Computed values

methylated amorphous SiO2 (a model of SiOCH), with 2.8 Si-CH3 and 1.4 OH per nm², (benzene)(1,3-cyclohexadiene)ruthenium adsorbed on a full inhibitor layer of acetic acid (bound by AcOH + OH* → C2H3O2* + H2O; 0.7 per nm²), 1.45 nm² cell, gas at 10 Pa / transition-state theory on optB88-vdW//r2SCAN+rVV10 (remark: not checked against measurements; one patch of a glass that a learned potential made; the slab may have a lower form; with estimated vibrations) / log10 of the equilibrium fractional coverage of the molecular (non-dissociated) precursor state at 250 °C, ignoring its reactions -7.2